r2SCAN+rVV10 gives triclinic C10H8N2O4S (No. 2) an occupation n_2p per C atom of 2.7, an occupied C 2p band center relative to the valence band maximum of -4.63 eV, an occupation n_1s per H atom of 0.6, an occupied H 1s band center relative to the valence band maximum of -5.90 eV, an occupation n_2p per O atom of 4.9 and an occupied O 2p band center relative to the valence band maximum of -2.99 eV. r²SCAN predicts that Nd2(C2O4)(HPO3)2·4H2O (P-1) has an occupation n_5d per Nd atom of 1.1, an occupied Nd 5d band center relative to the valence band maximum of -3.29 eV, an occupation n_1s per H atom of 0.5, an occupied H 1s band center relative to the valence band maximum of -5.36 eV, an occupation n_2p per C atom of 1.8 and an occupied C 2p band center relative to the valence band maximum of -6.05 eV. r2SCAN+U predicts that Ra2GdCu2CoO7 (Pmmm) has an occupation n_5d per Gd atom of 1.2, an occupied Gd 5d band center relative to the valence band maximum of -3.39 eV, an occupation n_4f per Gd atom of 7.1, an occupied Gd 4f band center relative to the valence band maximum of -3.02 eV, an occupation n_3d per Cu atom of 9.2 and an occupied Cu 3d band center relative to the valence band maximum of -4.05 eV. r²SCAN predicts that rhombohedral AgAuSn intermetallic (No. 166) has an occupation n_5p per Sn atom of 2.8 and an occupied Sn 5p band center relative to the Fermi level of -3.16 eV.